DFT results

- monoclinic Bi$_2$MnS$_4$ (C2/m, no. 12), T = 300 K: r²SCAN median free path (heat carriers) 12 nm, median speed (heat carriers) 1.6 km/s, median lifetime (heat carriers) 6.9 ps
- Zr6Ir7Al16 (Fm-3m): r²SCAN mean on site force constant (Zr) 140 N/m, mean on site force constant (Ir) 193 N/m, mean on site force constant (Al) 150 N/m
- monoclinic Cu$_2$ZnF$_8$ (P2$_1$/c, no. 14), T = 300 K: r²SCAN median speed (heat carriers along the best direction) 1.7 km/s, median lifetime (heat carriers along the best direction) 5.8 ps
- cubic Ni$_3$Ga$_7$ (Im$\bar{3}$m, no. 229): r2SCAN+SOC (remark: The undoped crystal's own electrons and holes change the coefficient by 10 μV/K or more up to 10²¹ per cm³ at 300 K, up to 10²¹ at 600 K and up to 10²¹ at 900 K, and the second set's often at heavier doping and lower temperature too. Those values, of which some even have their sign reversed, hang on the overlap, and on giving electrons and holes the same relaxation time. HSE06 gives these bands no gap) undoped carriers of each sign (300 K) 3e+21 per cm³, undoped carriers of each sign (600 K) 3e+21 per cm³, undoped carriers of each sign (900 K) 3.1e+21 per cm³
- triclinic Ba$_2$Cu$_7$(AsO$_4$)$_6$ (P$\bar{1}$, no. 2), T = 600 K: r²SCAN frequency below which heat is carried in 100 nm grains (50%) 41 cm-1, frequency below which heat is carried in 100 nm grains (90%) 186 cm-1
- rhombohedral ordered BaTe$_{0.5}$Se$_{0.5}$ (R$\bar{3}$m, no. 166), electron carriers: HSE06+SOC Seebeck coefficient at 900 K (doping 1e+18 per cm³) -633 μV/K, Seebeck coefficient at 900 K (doping 1e+19 per cm³) -435 μV/K, Seebeck coefficient at 900 K (doping 1e+20 per cm³) -242 μV/K, Seebeck coefficient at 900 K (doping 1e+21 per cm³) -88 μV/K
- monoclinic Na$_2$Ca$_3$Br$_8$ (C2/m, no. 12): r2SCAN+rVV10 rms displacement along one axis at 0 K (Na) 0.080 Å, rms displacement along one axis at 0 K (Ca) 0.058 Å, rms displacement along one axis at 0 K (Br) 0.056 Å
- wurtzite BeTe: r²SCAN vibrational free energy (50 K) 51 meV/atom, vibrational free energy (100 K) 48 meV/atom, vibrational free energy (200 K) 34 meV/atom, vibrational free energy (298 K) 11 meV/atom, vibrational free energy (600 K) -98 meV/atom, vibrational free energy (1000 K) -300 meV/atom
- orthorhombic Cu$_2$MgSiSe$_2$S$_2$ (Fmm2, no. 42), hole carriers: HSE06+SOC highest power factor over relaxation time (300 K) 22 ×10¹⁰ W/(m K² s), highest power factor over relaxation time (600 K) 54 ×10¹⁰ W/(m K² s), highest power factor over relaxation time (900 K) 80 ×10¹⁰ W/(m K² s)
- tetragonal RbZn$_4$As$_3$ (P4/mmm, no. 123): r²SCAN formation energy -0.39 eV per atom
- BaSb2O4 (C2/m): r2SCAN+rVV10 nearest neighbours (Sb–O) 1.91 Å, nearest neighbours (Ba–O) 2.66 Å
- ilmenite-type CuVO$_3$ (R$\bar{3}$, no. 148), hole carriers: HSE06+SOC highest power factor over relaxation time (300 K) 35 ×10¹⁰ W/(m K² s), highest power factor over relaxation time (600 K) 35 ×10¹⁰ W/(m K² s), highest power factor over relaxation time (900 K) 32 ×10¹⁰ W/(m K² s)